Calculated properties

Within LDA, rhombohedral Ag1 Au1 F6 (space group R-3) is found to have an E_f of -1.2 eV/atom.
monoclinic P1 Sr1 Zn1 (space group C2/m) was studied in SCAN (remark: doubtful: it includes the strain energy of another functional's geometry), where its E_f equals -0.9 eV/atom.